Calculated properties

AgGaS₂ (space group P3m1, no. 156), -1.5% [112̄0] uniaxial strain; SCAN+rVV10; reciprocal of the direction-averaged inverse hole effective mass 0.694 m0; E(ε) − E(0) 0.163 meV per atom; uniaxial stress (tension positive) 1.268 GPa
SrPb₂SnTe₄ (space group P4/mmm, no. 123), shear strain of +2.25% between the [110] and [001] directions; DFT (PBEsol); reciprocal of the direction-averaged inverse hole effective mass 0.136 m0; E(ε) − E(0) 0.635 meV per atom; shear stress τ 0.267 GPa
ordered MgHf₀.₅Ti₀.₅N₂ (space group P1̄, no. 2), atomic ordering with P1̄ symmetry; DFT (PBEsol) (remark: doubtful: the cells may differ in a second way, such as a distortion that only some of them made, so their differences needn't come from the stated change); reciprocal of the direction-averaged inverse hole effective mass 0.428 m0; energy relative to the ordered P2/m structure -3.697 meV per atom
Ca₄Sb₂S (space group I4/mmm, no. 139); DFT (r2SCAN); reciprocal of the direction-averaged inverse hole effective mass 0.341 m0
Mg₂AgAlS₄ (space group Aem2, no. 39); SOGGA11 (remark: doubtful); reciprocal of the direction-averaged inverse hole effective mass 1.294 m0
LaGe₂BiO₆ (space group R3̄m, no. 166); DFT (LDA) (remark: doubtful); reciprocal of the direction-averaged inverse hole effective mass 2.130 m0
ordered RbTe₀.₇₅Se₀.₂₅ (space group Pm, no. 6); DFT (PBEsol); reciprocal of the direction-averaged inverse hole effective mass 0.575 m0; G_H 9.18 GPa; modulus of elasticity (Hill average) 22.87 GPa; median of the energy distribution of optical transitions 4.282 eV; Poisson's ratio (Voigt–Reuss–Hill average) 0.245
Ag₂HfSO₆ (space group Fm3̄m, no. 225); TASK (remark: doubtful); reciprocal of the direction-averaged inverse hole effective mass 4.740 m0
Na₅BiO₅ (space group C2/m, no. 12); DFT (PBEsol) (remark: doubtful); reciprocal of the direction-averaged inverse hole effective mass 4.333 m0
Sr5Bi2OTe (space group P4/mmm); DFT (r2SCAN); reciprocal of the direction-averaged inverse hole effective mass 0.220 m0; G_H 25.27 GPa; modulus of elasticity (Hill average) 62.31 GPa; elastic tensor component C11 80.28 GPa; elastic tensor component C12 20.09 GPa
Cu₂ZnSiSe₂Te₂ (space group C2, no. 5); DFT (PBEsol); reciprocal of the direction-averaged inverse hole effective mass 0.348 m0; G_H 27.76 GPa; modulus of elasticity (Hill average) 72.97 GPa; Poisson's ratio (Voigt–Reuss–Hill average) 0.314; longitudinal acoustic velocity (polycrystalline average) 4.261 km/s
K₂MgBr₂Cl₂ (space group I4/mmm, no. 139); r2SCAN+SOC (remark: doubtful); reciprocal of the direction-averaged inverse hole effective mass 1.493 m0
Sr₂Ca₂AsBiO (space group I4mm, no. 107), biaxially strained by -1.5% in the (110) plane; DFT (r2SCAN) (remark: doubtful); reciprocal of the direction-averaged inverse hole effective mass 0.318 m0
alpha-WSnO₄, shear strain of +1.5% between the [001] and [100] directions; DFT (r2SCAN); reciprocal of the direction-averaged inverse hole effective mass 1.796 m0; E(ε) − E(0) 0.308 meV per atom; shear stress τ 0.480 GPa
In3Al2B3P8 (space group P222), +1% biaxial strain in the (010) plane; DFT (PBEsol); reciprocal of the direction-averaged inverse hole effective mass 0.246 m0; E(ε) − E(0) 1.654 meV per atom; average in-plane stress (σ_xx + σ_yy)/2 (tensile > 0) 1.472 GPa
rock-salt CaO, biaxially strained by -2.4% in the (110) plane; rVV10; reciprocal of the direction-averaged inverse hole effective mass 0.857 m0; E(ε) − E(0) 12.63 meV per atom; average in-plane stress (σ_xx + σ_yy)/2 (tensile > 0) -6.198 GPa